First-principles data

Calculations on chlorine substituted on a Si site at the CSL interface between C54-type TiSi2(001) and N-terminated wurtzite AlN(000-1) (one solute atom per 0.79 nm², matched at 4:9 surface cells, rotated by 0.1°, AlN strained by 2.5% and 1.9%, with a the shortest axis and c the longest) with r2SCAN (remark: not checked against measurements; an idealized interface, with no sites tried inside the AlN) yield a segregation energy at the most stable site, relative to a substitutional site in bulk TiSi2 (negative = favorable segregation) of -1.59 eV.

With r2SCAN molecular dynamics, we obtain for one impact of a neutral 50 eV Ar atom on Si(100)-2×1 fully covered by H-Si-Si-H dimers (incident along the normal, on a line that passes 0.35 Å from H 1.4 Å above the top and 0.28 Å from Si at the top, slab at 0 K, depths below the host's highest atom, negative above it) (remark: one trajectory, not a mean) a projectile–nearest-atom separation at 0.8 fs of 2.94 angstrom, a projectile–nearest-atom separation at 5 fs of 2.31 angstrom, a projectile–nearest-atom separation at 9.2 fs of 1.75 angstrom, a projectile–nearest-atom separation at 13.5 fs of 1.47 angstrom, a projectile–nearest-atom separation at 18 fs of 1.85 angstrom and a projectile–nearest-atom separation at 23.1 fs of 1.43 angstrom.

With HSE06 ΔSCF, we obtain for an Al atom (bonded to 5 O at 1.73 to 2.01 Å; 3.6 Å from the defect's centre; 2.1 Å into the amorphous Al2O3 from the interface) at an O vacancy with added S (charge +6; 1.1 Å into the amorphous In3GaZn2O8 from the interface) in a stack of amorphous Al2O3 on amorphous In3GaZn2O8 (remark: atoms' shifts narrowly missed their lab check; one small model of the interface; includes a wider rearrangement of the stack; an unsure alignment; atoms move off their sites; the passivant doesn't stay bonded at the defect; the frozen core made Al's shifts 12% off in test molecules) an Al 2p binding energy shift relative to the average inside the defect-free amorphous Al2O3 of 2.35 eV.

With PBEsol on HSE06 geometries, we obtain for the complex formed by a missing O atom and a Ga-for-Zr substitution in baddeleyite (zirconium oxide) (charge 0, spin 1/2, on the O site with 3 Zr at a mean 2.09 Å, about C1 symmetry, nucleus: Zr with 7 O at 2.06 to 2.29 Å, 3.4 Å from the atom with the most spin) (remark: not checked against measurements; this charge is never the stable one) a ⁹¹Zr nuclear quadrupole coupling constant (NQCC) of -27.7 MHz.

Calculations on the complex formed by a Zn-for-Ga substitution and a Cd-for-Ga substitution in gallium mononitride (net spin 2 μB at charge 0 and 1 μB at charge -1) with HSE06 (remark: from an extrapolated curve; such barriers missed their lab check, and real ones can be far lower) yield a classical hole capture barrier at charge -1 from the configuration coordinate diagram of 0.00 eV and an Eb (Marcus), hole capture, q = -1 of 0.00 eV.

With RPBE ΔSCF on r2SCAN+rVV10 geometries, we obtain for a surface Co atom (bonded to 9 Co, and to O of the adsorbate; 0.1 Å above the adsorbate-free surface's top heavy atom) beside intact adsorbed tricarbonyl(1,3-cyclohexadiene)ruthenium on clean (0001) surface of cobalt (coverage 1.19 per nm²) (remark: its lab check passed, but had no case like this; about the mean of a spin-split line) a Co 2p3/2 core-level shift with respect to the substrate line of -0.25 eV.

With DD-RSH-CAM, we obtain for an Ir-for-Mg substitution in Mg3CdTe4 (P-43m) (an ordered alloy) a most positive stable charge state of 2 e and a lowest stable charge state q of -1 e.

With r2SCAN+rVV10, we obtain for an α-In2Se3-type monolayer of GaInS3 (S-Ga-S-In-S from the bottom) (the polar form is the one with its fourfold metal below, in a form that is polar, but stacked as AbBaC, on its own relaxed lattice) (remark: not checked against measurements) an energy relative to the polar form of 3.15 meV per 5-atom cell.

With r2SCAN, we obtain for the complex formed by a missing Zn atom and a missing Se atom in zinc monoselenide (in its lowest form at each charge) (remark: not checked against measurements) a defect relaxation volume for q = 0 of 2.1 Å³, a rate of change of formation energy with (001) in-plane biaxial tensile strain at charge 0 of -7 meV/%, a strain sensitivity of the defect formation energy under [110] uniaxial tensile stress, signed minimum over orientations (q = 0) of -11 meV/% and a highest slope of formation energy vs. tensile strain among defect orientations, uniaxial stress along [110], charge 0 of 4 meV/%.

With r2SCAN, we obtain for a Ga atom (bonded to 4 O; 1.79 Å from the defect) at an O vacancy (charge +2; the missing O was bonded to 1 In and 2 Ga; nearest metals Ga at 1.7 Å, Ga at 1.8 Å, In at 2.1 Å, Ga at 2.9 Å and Ga at 3.2 Å) in amorphous InGaO_x (In/Ga = 1/1) (remark: not checked against measurements; a learned potential made the glass; includes a lasting rearrangement of the glass; without the cell's charged background, about 0.2 eV higher per unit of positive charge; with the core hole its sign may differ) a Ga 1s XPS binding energy shift (initial-state approximation) referenced to the mean of all Ga sites in the defect-free film of 0.14 eV and an initial-state Ga 1s core-level binding energy shift relative to the same atom in the defect-free structure of 0.15 eV.

With HSE06, we obtain for a single Si vacancy in the near-interface region of HfSiO4 on (001)-oriented Si (0.4 Å into the Si from interface 1, the upper (001) face of Si against HfSiO4, at a site bonded to 2 O + 2 Si) (remark: one site in one model) a total spin magnetic moment (q = -2) of 0.00 μB and a shortest O-Si distance across the vacancy in charge state -2 of 1.72 angstrom.

With RPBE at r2SCAN's lattice, we obtain for the complex formed by an Al-for-Si substitution and an Al-for-Si substitution in hafnium(IV) silicate (I41/amd) (charge 0, C1 symmetry) an average Al–O bond length over 3 bonds to the defect Al of 1.705 angstrom and an O–O bond length at the defect of 1.495 angstrom.

Calculations on atomic C on Al–Co-terminated CoAl(110) in the presence of 6.6 adsorbed AlCl per nm² (0.91 nm² cell) with rev-vdW-DF2 yield a shortest C-Co distance (adsorbate C, surface Co) of 1.73 angstrom and a shortest C-Al distance (adsorbate C, surface Al) of 2.05 angstrom.

With r2SCAN, we obtain for ZnO (P63mc) (wurtzite structure, in tension along [2-1-13], other stresses relaxed) (remark: this method missed its lab check) an ideal strength in tension (first peak of the true stress vs. strain curve) of 20.2 GPa and an ideal strength to Young's modulus ratio of 0.171.

With ωB97X-D3(BJ), we obtain for the transition state of the gas-phase silylation SiF4 + SiHCl3 → SiCl3SiF3 + HF (singlet path) an imag. freq. (abs. value) of 1112 cm⁻¹, a Si–H bond length (additional bond between the reactants) of 1.76 angstrom, a MBO of the extra Si–H bond between the two reactants of 0.21 and a Σq_Hirshfeld (atoms of reactant 1) of -0.14 e.

Calculations on the aqueous conversion of [Sn(C3H4N2)2(H2O)3]²⁺ (roughly square pyramidal, singlet, ligand bound by 2 ring N, protonated at ring N ×2) to [Sn(C3H4N2)2(H2O)]²⁺ (trigonal pyramidal, singlet, ligand bound by 2 ring N, protonated at ring N ×2) (balanced by liquid water; ligand, in any protonation state: pyrazole) with ωB97M-V/SMD//B3LYP-D4 with no outer waters (remark: not checked against measurements) yield a standard ΔG at 25 °C of 1.3 kJ mol⁻¹.

Calculations on a Hf adatom on Ir(100) with PBEsol (remark: the same calculation in r2SCAN+rVV10 missed its lab check on barriers) yield an activation energy for adatom hopping along the easiest direction of 1.273 eV and an activation energy for adatom exchange with a surface atom of 1.811 eV.

Calculations on Ni on Zr's site in ZrC (Fm-3m) (rich limits set by the pure elements or spontaneous vacancies, ignoring other compounds) with optB86b-vdW on r2SCAN geometries (remark: not checked against measurements) yield a dissolution energy of Ni from bulk Ni (Zr-rich) of 5.19 eV and a dissolution energy of Ni from bulk Ni (C-rich) of 4.01 eV.

With HSE06 on r2SCAN geometries, we obtain for an O atom (bonded to 1 In and 2 Zn; 3.20 Å from the defect) at an O vacancy (charge 0; the missing O was bonded to 1 In and 3 Zn; nearest metals Zn at 1.8 Å, Zn at 1.9 Å, In at 2.2 Å, Zn at 2.8 Å and Zn at 3.4 Å) in amorphous In-Zn oxide (In:Zn = 1:3) (remark: such values missed their lab check; a learned potential made the glass) a ¹⁷O quadrupole coupling constant (C_Q) of 4.62 MHz.

Calculations on an ordered monolayer of the thiol C6H6S (R-SH → RS* + ½ H2, R = phenyl) on (111) face of bare aluminum (4.15 molecules per nm², 2 per cell) with rev-vdW-DF2 (remark: not checked against measurements; a thicker slab binds a little more weakly) yield an energy of reaction per attached molecule starting from the unfunctionalised substrate and the gas (negative if downhill) of -1.40 eV and a SAM formation energy per area vs the unfunctionalized surface and gas-phase precursor (favorable when negative) of -5.8 eV/nm².

Calculations on an O atom (bonded to 1 In, 2 Ga and 1 Zn; to 2 Ga and 1 Zn without the defect; 3.25 Å from the defect) at interstitial H (charge +1; as a hydroxyl; nearest metals Ga at 2.4 Å, Zn at 2.5 Å, Ga at 3.1 Å, Ga at 3.2 Å and Ga at 3.3 Å) in a-In–Ga–Zn–O with cation ratio In:Ga:Zn = 1:4:1 with LAK on r2SCAN geometries (remark: such values missed their lab check; a learned potential made the glass; includes a lasting rearrangement of the glass; the sign means little, as η is near 1) yield a ¹⁷O quadrupole coupling constant (C_Q) of -4.05 MHz.

With r2SCAN with half a core hole, we obtain for an O atom (neighbours Ga at 1.85 Å (which has 4 O), Ga at 1.90 Å (4 O), Ga at 1.94 Å (3 O); 2.88 Å from the defect) at an O vacancy (charge 0; the missing O was bonded to 2 Ga and 1 Zn; nearest metals Ga at 1.6 Å, Ga at 1.7 Å, Zn at 2.6 Å, Ga at 3.0 Å and Ga at 3.3 Å) in amorphous Ga-Zn oxide (Ga:Zn = 5:1) (1 eV broadening, energy scale calibrated to ZnO's measured peak) (remark: not checked against measurements; a learned potential made the glass) an O K-edge peak absorption cross section (single peak) of 1.75 Mb.

Calculations on interstitial N in hafnium zirconate (Pc) (net spin 1 μB at charge 0 and 0 μB at charge -1) with DD-r2SCAN (remark: the host also self-traps holes; such values missed their lab check) yield a classical (Franck-Condon) emission energy for radiative hole capture at charge -1 of 1.25 eV and a vertical photoionization energy for hole emission from charge state 0 of 4.80 eV.

With r2SCAN+rVV10, we obtain for the etch step (*Ge)SiH(OH)2 → *GeH + Si(OH)2(g) (Si(OH)2 leaving) on H/Ge(111) at a coverage of one H on every top-layer Ge atom (1.25 nm² cell) (remark: not checked against measurements) a reaction energy to the adsorbed products, before desorption of 1.71 eV.

With PBEsol, we obtain for interstitial C (C_i) diffusion in rhombohedral perovskite lanthanum aluminum oxide (path: the lowest for long-range travel, charge -2) (remark: rough, as the host's stress is far from linear; a rival form or path lies close; not checked against measurements) a lowest principal value of the elastic dipole difference, saddle point minus orientation-averaged ground state (positive = expansive) of -3.6 eV, a ΔP2 (ΔP1 ≤ ΔP2 ≤ ΔP3), principal values of the saddle-point elastic dipole minus the orientation-averaged ground-state dipole, positive = expansive of 4.5 eV and a largest principal value of the saddle-point elastic dipole tensor relative to the orientationally averaged ground-state dipole tensor (positive for lattice expansion) of 13.8 eV.

Calculations on B on Ga's site next to a vacancy of Ga in zinc-blende GaAs (F-43m) (charge -1, spin 1, about Cs symmetry, nucleus: As with 3 Ga at 2.44 to 2.46 Å, 3.78 Å from the atom with the most spin, mean of 2 alike) with PBEsol on HSE06 geometries yield an integrated spin magnetization in the atom's Voronoi volume of 0.260 electrons.

Calculations on the reaction Sc(MeCp)3* → Sc(cyclo[C(CH2)CHCHCHCH])(MeCp)2* + H* on Al/Sc-terminated Al3Sc(111) precovered with 6.9 H per nm² (2.03 nm² cell) with rev-vdW-DF2 (remark: this method missed its lab check on clean surfaces' barriers; the surface itself rearranges; the barrier may be too high, as the path starts above the reactants' lowest state; the search may have missed a lower arrangement of the layer) yield an Ea from the adsorbed reactant of 1.32 eV.

Calculations on the reaction AlHCl* → AlH* + Cl* on Al-terminated NiAl(100) with rev-vdW-DF2 (remark: an earlier saddle may be higher) yield a length of the breaking Al-Cl bond in the transition state of 3.05 angstrom, a magnitude of the TS imaginary frequency with the slab atoms held fixed of 47 cm⁻¹, a q_ads(TS), net Bader charge of -1.22 e and a zero-point energy correction to the forward activation energy of -0.01 eV.

With HSE06 on r2SCAN geometries, we obtain for an O atom (bonded to 2 In and 1 Ga; to 3 In and 1 Ga without the defect; 3.48 Å from the defect) at an O vacancy (charge 0; the missing O was bonded to 4 In; nearest metals In at 2.0 Å, In at 2.1 Å, In at 2.5 Å, In at 2.7 Å and Ga at 3.4 Å) in a-In–Ga–Zn–O with cation ratio In:Ga:Zn = 4:1:1 (remark: such values missed their lab check; a learned potential made the glass; the sign means little, as η is near 1) a ¹⁷O quadrupole coupling constant (C_Q) of 3.69 MHz.

Calculations on CHCHCHCHCCH* → CHCCHCHCHC* + H* on Cu(111) with rev-vdW-DF2 (remark: not checked against measurements) yield a ΔE_rxn (species adsorbed separately) of -0.02 eV.

With rev-vdW-DF2 on r2SCAN+rVV10 geometries, we obtain for the reaction Si-N + HBr → Si-Br + H-N of one molecule with one Si-N bond in vitreous Si4O5N2 (at one 1.73 Å bond picked as typical, with the attacked Si bonded to 2 O and 2 N, and the leaving N to 3 Si at angles of 123° and 125° to the bond) (remark: the same calculation in r2SCAN+rVV10 missed its lab check on reaction energies; a learned potential made the glass; the attacked bond doesn't fully break) an energy of reaction from the separated gas molecule and glass, negative when energetically favored of 0.56 eV.

With r2SCAN, we obtain for the complex formed by interstitial H and interstitial H in bixbyite scandium(III) oxide (charge 0, C1 symmetry, local vibrational mode: the highest of 4, mainly a stretch of H-H) (remark: the structure may be metastable in r2SCAN) a harmonic vibrational frequency of 4295 cm⁻¹ and a harmonic vibrational frequency of the doubly deuterated defect (both H → D) of 3039 cm⁻¹.